Calculations on the (101) face of Sc$_{2}$Ba$_{3}$O$_{6}$ (space group No. 139) (12.1 Å thick) with SevenNet-l3i5 (machine-learned potential) yield a surface energy per unit area of 0.64 J/m^2.

Calculations on a two-dimensional crystal of 1T-stannic sulfide (thickness of 2 layers) with DFT (LDA) yield an electron affinity (EA) of 5.41 eV. When SnS2 (P-3m1) is measured, the electron affinity is 4.2 eV.

With DFT-PBEsol, we obtain for Ta3Pb (space group Pm-3n) a calculated band gap of 0.00 eV. In the lab, Ta3Pb (Pm-3n) shows a band gap of 0 eV (a metal, no gap).

With DFT-PBE, we obtain for neutral As on the P site in CuPt-ordered In$_{2}$PAs (vs. pure elements, 28 atoms/cell) (remark: doubtful: it includes the strain energy of another functional's geometry) a defect formation enthalpy ΔH$_{f}$ of 0.13 eV.

With vdW-DF-cx, we obtain for a neutral Nb vacancy in NbTiB$_{4}$ (space group No. 164) (54-atom host supercell) a density of states N(E) averaged over approximately E$_{F}$ ± 0.4 eV of 0.205 states/eV per atom.

With MACE-MPA-0 (machine-learned potential), we obtain for Sn$_{3}$SiC$_{4}$ (space group No. 215) an arithmetic mean of the Voigt and Reuss shear moduli of 65.19 GPa, an aggregate Young's modulus Y (VRH) of 172.3 GPa, a maximum zone-centre vibrational frequency of the computational cell of 621.3 cm⁻¹, a ΔE$_{mix}$ vs. F$\bar{4}$3m SiC and F$\bar{4}$3m SnC of 17.81 meV atom⁻¹, a Poisson's ratio (Hill) of 0.322 and an empirically predicted hardness H$_{V}$ of 9.843 GPa.

With DFT-PBE, we obtain for Zn$_{2}$MgSi$_{3}$N$_{6}$ (space group No. 157) a calculated density of 4.128 g/cm³, an average nearest-neighbor distance of 1.791 Å, a unit-cell parameter a of 5.327 Å, a c lattice constant of 5.293 Å, an average distance from Zn to its 4 nearest neighbors of 2.001 Å and an average distance from Mg to its 4 nearest neighbors of 2.015 Å.

Calculations on TaTiRu2 (space group P4/mmm) with DFT-PBEsol yield a volume of 14.8 Å^3/atom.

Calculations on neutral Ge on the Si site (next to 1 Ge and 3 Sn) in Sn$_{2}$Ge$_{3}$Si$_{3}$ (space group No. 6) (vs. pure elements, 32 atoms/cell) with DFT-PBE yield a defect formation enthalpy ΔH$_{f}$ of -0.10 eV.

With PET-OMat-S (machine-learned potential), we obtain for Cl substituting for S (site 1 of 3) in SnGeS3Se (space group P1) (1 in 18) a substitutional energy of -0.37 eV.

With DFT (LDA), we obtain for a (110) film of Co (about 9 Å thick, with Ni for the outermost Co) a density of states N(E) averaged over approximately E$_{F}$ ± 0.2 eV of 1.306 states/eV per atom, a spin polarisation in the vicinity of the Fermi level of -70.42 % and a largest single-site spin moment (m$_{max}$) of 1.658 μ_B.

Calculations on a two-dimensional crystal of 1T-chromium ditelluride (space group No. 164) (thickness of 2 layers) with DFT (LDA) yield a density of states N(E) averaged over approximately E$_{F}$ ± 0.2 eV of 0.651 states/eV per atom, a spin polarisation in the vicinity of the Fermi level of 49.34 % and a largest single-site spin moment (m$_{max}$) of 3.169 μ_B.

With MACE-MPA-0 (machine-learned potential), we obtain for the (100) face of SnSiO$_{4}$ (space group No. 31) (8.9 Å thick) a surface energy per unit area of 1.10 J/m^2.

Calculations on a neutral Hf vacancy (site 4 of 5) in ZrHf$_{7}$C$_{4}$N$_{4}$ (space group No. 42) (vs. pure elements, 32 atoms/cell) with DFT-PBEsol yield a defect formation enthalpy ΔH$_{f}$ of 5.42 eV.

Calculations on the (110) surface of RbNaF2 (space group P4/mmm) (10.6 Å film) with DFT-PBEsol yield a calculated band gap of 4.61 eV.

Calculations on TiLiO$_{2}$ (space group No. 141) with DFT-PBE yield a unit-cell parameter a of 4.071 Å and a c lattice constant of 8.500 Å.

Calculations on Ni$_{2}$GeSi (space group No. 31) with DFT-PBE (remark: doubtful: it includes the strain energy of another functional's geometry) yield a formation energy from the elements of -0.35 eV per atom.

With SCAN, we obtain for a neutral Se vacancy in a sheet of HfSSe (36-atom cell) a calculated largest gap near E$_{F}$ of 1.321 eV and a calculated electronic gap between occupied and empty levels of 0.000 eV.

With PBE0, we obtain for TiSn2Se6 (space group P-3m1) a calculated largest gap near E$_{F}$ of 1.458 eV and a calculated electronic gap between occupied and empty levels of 1.458 eV.

Calculations on a neutral Te-on-S antisite (site 2 of 3) in Zn5S3SeTe (space group Cm) (30-atom cell) with PBE0@PBE yield a calculated largest gap near E$_{F}$ of 1.929 eV and a calculated electronic gap between occupied and empty levels of 1.929 eV.

Calculations on the (111) face of metallic silver (space group No. 225) (21.1 Å thick) with DFT-PBE (remark: doubtful: it includes the strain energy of another functional's geometry) yield a surface energy per unit area of 0.73 J/m^2. Experiment gives Ag (Fm-3m) a mean surface energy of 1.14 J/m².

Calculations on the (010) face of Al$_{6}$NbTa (space group No. 12) (7.7 Å thick) with DFT-PBE yield a surface energy per unit area of 2.00 J/m^2.

With DFT-PBE, we obtain for N substituting for O (next to 2 Mg and 4 Zn) in Mg2ZnO3 (space group I4/mmm) (under +0.75% of biaxial strain in the (001) plane, 6.67% N) a calculated largest gap near E$_{F}$ of 2.124 eV and a calculated electronic gap between occupied and empty levels of 0.000 eV.

Calculations on a two-dimensional crystal of bismuth(III) oxybromide with HSE06@PBE yield an IP of 7.82 eV.